First-principles data

compound, space group, system, functional, remark, CBM effective mass [mₑ]
HfZrS2Se2, Cm, "sheet, 3 layers", rVV10, doubtful, 0.49
MgZrRhIn, F-43m, -, r2SCAN, -, 0.75
KRbSn2S2O, C2/m, -, PBEsol, -, 0.23
Cu2CdI4, Fmm2, -, GFN1-xTB (tight binding), -, 0.33
In2AlGaS3Se, -, 2D form, LDA, -, 0.23
Li2BaSrSb2, "P-3m1, trigonal", -, r2SCAN+D3(BJ)-ATM, -, 0.39
BSe, "Fmm2, orthorhombic", -, rVV10, doubtful, 0.37
V2MnBr6, "C2/m, monoclinic", "2D form, layer count 2", HSE06, not the ground state, 0.92
HfPt2S6, "R-3, rhombohedral", "2D form, layer count 2", HSE06+D3, -, 0.84
MgGaVS3Se, "Cm, monoclinic", -, r2SCAN, -, 0.75
Rb2GeClI2Br, Immm, -, PBEsol, -, 0.17
HgHI, "P1, triclinic", "2D form, number of layers: 1", PBEsol+D3(BJ), -, 0.29